Simulation summary

compound & system & functional & remark & core-level Ir 4f7/2 binding energy (from the Fermi level, calibrated to one measured line) [eV] & core-level Ir 4f7/2 binding-energy shift (relative to the substrate's own line) [eV] \\
\hline
Ir(111) with one fcc-bound O atom per four top-layer Ir atoms (2×2 periodicity) & surface Ir atom (bonded to 9 Ir, and to S of the adsorbate; 1.0 Å below the adsorbate-free surface's top heavy atom) beside intact adsorbed SOCl2, θ = 0.98 nm⁻² & PBEsol ΔSCF on r2SCAN+rVV10 geometries & at best metastable, as a reacted form is lower & 60.61 & -0.20 \\